* Ba-Sr-Mg-Ag compound Ba2SrMgAg2 (I4/mmm): PET-MAD-S 1.6 (machine-learned potential) arithmetic mean of the Voigt and Reuss shear moduli 12.85 GPa, Young's modulus (Voigt–Reuss–Hill average) 33.11 GPa, maximum phonon frequency at Γ (simulation cell) 162.4 cm^-1, energy of mixing ΔE_mix (reference states: Ba3MgAg2 and Sr3MgAg2, both in space group P4/mmm) 1.485 meV atom⁻¹, Poisson's ratio (Hill) 0.289, longitudinal sound speed in the polycrystalline material 2.991 km s⁻¹
* ZrGeO4 (I41md): MACE-MPA-0 (machine-learned potential) arithmetic mean of the Voigt and Reuss shear moduli 82.54 GPa, Young's modulus (Voigt–Reuss–Hill average) 214.6 GPa, elastic stiffness c11 331.7 GPa, elastic stiffness c12 32.89 GPa, elastic stiffness c13 132.8 GPa, elastic stiffness c33 392.5 GPa
* L12 Pd3Sn (Pm-3m): r²SCAN arithmetic mean of the Voigt and Reuss shear moduli 61.84 GPa, Young's modulus (Voigt–Reuss–Hill average) 165.2 GPa, elastic stiffness c11 230.7 GPa, elastic stiffness c12 136.4 GPa, elastic stiffness c44 74.19 GPa, Poisson's ratio (Hill) 0.336
* ordered Hg0.75Zn0.25Se (I-42m): GAM arithmetic mean of the Voigt and Reuss shear moduli 15.17 GPa, Young's modulus (Voigt–Reuss–Hill average) 39.97 GPa, elastic stiffness c11 48.50 GPa, elastic stiffness c12 30.38 GPa, elastic stiffness c13 30.33 GPa, elastic stiffness c33 48.44 GPa